When Na9Ga4 in Cmcm, orthorhombic (biaxial ε∥ = -4.5%, (001) plane) is calculated with r2SCAN meta-GGA (remark: doubtful), the strain energy is 17.12 meV per atom.
When La2SSe2 in P-6m2, hexagonal (-1.5% (10-10) biaxial strain, out-of-plane dimension fixed) is calculated with PET-OMat-S+D3(BJ) (machine-learned potential), the strain energy is 5.396 meV per atom and the average of the two in-plane principal stresses (tension taken as positive) is -1.763 GPa.
When double perovskite Ca2TiSiO6 (uniaxial ε_[001] = +2.4%, ε⊥ = 0) is calculated with DFT (PBE), the strain energy is 5.450 meV per atom and the uniaxial stress (tension positive) is 7.115 GPa.
When InTaCl8 in P2, monoclinic (biaxial ε∥ = -0.75%, (010) plane) is calculated with PBE+D3(BJ), the strain energy is 0.295 meV per atom and the average of the two in-plane principal stresses (tension taken as positive) is -0.148 GPa.
We ran SevenNet-0 (machine-learned potential) on Co7Ge4 in P-6m2 (+1% biaxial strain in the (0001) plane) and found that its strain energy is 2.119 meV per atom and its average of the two in-plane principal stresses (tension taken as positive) is 2.727 GPa.
We ran WC on niggliite (PtSn) (under uniaxial strain of -2% in the [11-20] direction) (remark: doubtful: it includes the strain energy of another functional's geometry) and found that its strain energy is -0.580 meV per atom.
We ran r2SCAN meta-GGA on In6AsSb5 in P3m1, trigonal (biaxial ε∥ = +3%, (0001) plane) and found that its strain energy is 16.64 meV per atom and its average of the two in-plane principal stresses (tension taken as positive) is 2.531 GPa.
We ran PBE+D3(BJ) on In4Te2SeS in P3m1, trigonal (shear strain of +6.75% between the [0001] and [1-100] directions) and found that its strain energy is 2.993 meV per atom and its shear component of the stress tensor is 0.119 GPa.
When Hg4S3Te in I-42m (+2.4% biaxial strain in the (001) plane, other dimensions held) is calculated with Stillinger-Weber (force field), the strain energy is 12.29 meV per atom and the average of the two in-plane principal stresses (tension taken as positive) is 2.906 GPa.
When a nanosheet of boron nitride (+2.4% uniaxial strain along the shortest lattice vector, other dimensions fixed) is calculated with DFT (PBEsol) (remark: doubtful: it includes the strain energy of another functional's geometry), the strain energy is 17.95 meV per atom.
We ran r2SCAN meta-GGA on YLaCl6 in P-6, hexagonal (+3% (0001) biaxial strain, out-of-plane dimension fixed) and found that its strain energy is 7.910 meV per atom and its average of the two in-plane principal stresses (tension taken as positive) is 1.754 GPa.
When HfTi3O8 in P2, monoclinic (under uniaxial strain of +2% in the [001] direction) is calculated with DFT (PBEsol), the strain energy is 3.192 meV per atom and the uniaxial stress (tension positive) is 4.992 GPa.
When Sc3Al2N5 in Immm, orthorhombic (biaxial ε∥ = -0.5%, (001) plane) is calculated with PET-OMat-S (machine-learned potential), the strain energy is 0.799 meV per atom and the average of the two in-plane principal stresses (tension taken as positive) is -2.459 GPa.
When Hf2CoPt3Si4 in P-4m2, tetragonal (biaxial ε∥ = +1.5%, (001) plane) is calculated with MACE-MPA-0 (machine-learned potential), the strain energy is 4.373 meV per atom and the average of the two in-plane principal stresses (tension taken as positive) is 2.965 GPa.
We ran PET-OMat-S (machine-learned potential) on MnZnSe2 in C2/m, monoclinic (biaxial ε∥ = -1%, (001) plane) and found that its strain energy is 1.533 meV per atom and its average of the two in-plane principal stresses (tension taken as positive) is -1.247 GPa.
We ran PET-OMAD-S (machine-learned potential) on a nanosheet of molybdenum(IV) sulfide (+1.6% in-plane uniaxial strain perpendicular to the shortest lattice vector) and found that its strain energy is 2.240 meV per atom and its uniaxial stress (tension positive) is 1.720 N/m.
We ran MACE-MPA-0 (machine-learned potential) on monoclinic copper difluoride (under uniaxial strain of -3% in the [001] direction) (remark: not the ground state) and found that its strain energy is 2.735 meV per atom and its uniaxial stress (tension positive) is -2.385 GPa.
When In5AlPSb5 in Cm, monoclinic (under uniaxial strain of +1% in the [100] direction) is calculated with MACE-MPA-0 (machine-learned potential), the strain energy is 0.344 meV per atom and the uniaxial stress (tension positive) is 0.339 GPa.
When Cs3RbClI3 in R-3m (+1% biaxial strain in the (10-10) plane) is calculated with MACE-MPA-0 (machine-learned potential), the strain energy is 0.530 meV per atom and the average of the two in-plane principal stresses (tension taken as positive) is 0.182 GPa.
We ran DFT (PBE) on aluminium oxide in R3m, rhombohedral (under uniaxial strain of +1.6% in the [0001] direction) and found that its strain energy is 2.331 meV per atom and its uniaxial stress (tension positive) is 5.326 GPa.
We ran PET-OMat-S (machine-learned potential) on MnFe2Ni9 in P-3m1, trigonal (biaxial ε∥ = +3%, (0001) plane) and found that its strain energy is 22.72 meV per atom and its average of the two in-plane principal stresses (tension taken as positive) is 10.20 GPa.
We ran PBE+D3(BJ) on 1T-hafnium(IV) selenide in P-3m1, trigonal (biaxial ε∥ = -1.5%, (0001) plane) and found that its strain energy is 5.124 meV per atom and its average of the two in-plane principal stresses (tension taken as positive) is -2.268 GPa.
When cadmoselite (cadmium(II) selenide) (biaxial ε∥ = -1.6%, (0001) plane) is calculated with PW91, the strain energy is 3.342 meV per atom and the average of the two in-plane principal stresses (tension taken as positive) is -1.204 GPa.
We ran DFT-LDA on LiSbO2 in P4mm, tetragonal (under uniaxial strain of -1.6% in the [110] direction) and found that its strain energy is 1.944 meV per atom and its uniaxial stress (tension positive) is -2.970 GPa.
We ran PET-OMAD-S (machine-learned potential) on HfZrN2 in P-6m2 (+0.8% biaxial strain in the (0001) plane) and found that its strain energy is 2.405 meV per atom and its average of the two in-plane principal stresses (tension taken as positive) is 4.155 GPa.
We ran SevenNet-0+D3(BJ) (machine-learned potential) on gallium monosulfide in P6_3mc, hexagonal (shear strain of +3.38% between the [1-100] and [11-20] directions) and found that its strain energy is 1.793 meV per atom and its shear component of the stress tensor is 0.793 GPa.
When Pb2TiSnO6 in I4/m, tetragonal (+1% (110) biaxial strain, out-of-plane dimension fixed) is calculated with SevenNet-0 (machine-learned potential), the strain energy is 3.058 meV per atom and the average of the two in-plane principal stresses (tension taken as positive) is 3.628 GPa.
We ran rev-vdW-DF2 on SnPtTe4 in P2/m, monoclinic (-3% (010) biaxial strain, out-of-plane dimension fixed) and found that its strain energy is 21.32 meV per atom and its average of the two in-plane principal stresses (tension taken as positive) is -4.531 GPa.
We ran DFT (PBE) on LiBiTi2O6 in Pmm2 (+2.4% uniaxial strain along [100], other dimensions held) and found that its strain energy is 3.291 meV per atom and its uniaxial stress (tension positive) is 3.513 GPa.
When ScBa2NbO6 in P4/mmm, tetragonal (biaxial ε∥ = +0.8%, (001) plane) is calculated with DFT (PBE), the strain energy is 1.760 meV per atom and the average of the two in-plane principal stresses (tension taken as positive) is 2.430 GPa.
When In4Al3P3As4 in R3m, rhombohedral (biaxial ε∥ = -0.5%, (0001) plane) is calculated with GFN1-xTB (tight binding), the strain energy is 0.412 meV per atom and the average of the two in-plane principal stresses (tension taken as positive) is -0.505 GPa.
When HfRhGe in P-62m, hexagonal (uniaxial ε_[0001] = +2%, ε⊥ = 0) is calculated with r2SCAN meta-GGA (remark: doubtful), the strain energy is 4.946 meV per atom.